Computed values

[r2SCAN+rVV10] amorphous SiO2 with 4.1 OH/nm², band of the bend of CH bonded to two C and Hf (mixed with the C-C stretch of CH bonded to two C and Hf; the 2nd highest in wavenumber of 5 such; 2 modes per cell) at the reacting site before the step O-H* + O-Hf(C5H5)(NMe2)2* → (O)2Hf(C5H5)(NMe2)* + HNMe2 (earlier: HfCp(NMe2)3 binds at O-H and loses NMe2 as HNMe2), in-plane cell area of 1.5 nm² (remark: such values missed their lab check in r2SCAN+rVV10; one small patch, and a learned potential made the glass): harmonic vibrational frequency (intensity-weighted average) = 1086 1/cm
[r2SCAN on r2SCAN+rVV10 geometries] InGaZnO4 with an amorphous structure, one H2O molecule, single-cell bottleneck, center-to-nearest-atom distance 1.65 Å in the pristine glass, closest approach 1.35 Å between H and O (remark: not checked against measurements; a learned potential made the glass; bonds of the glass change; for the intact gas, which may also react with the glass; the gas reacts beyond the saddle): percolation barrier for permeation through the glass, measured from the free gas = 2.83 eV, Ea for diffusion (highest transition state on the easiest route through the glass vs. the most stable site) = 2.99 eV